At the r2SCAN+U level, monoclinic NiMnO2F2 (P2/c) (at a temperature of 600 K) shows an ω at 50% κph accumulation (100 nm grains) of 118 cm^-1 and an ω at 90% κph accumulation (100 nm grains) of 289 cm^-1.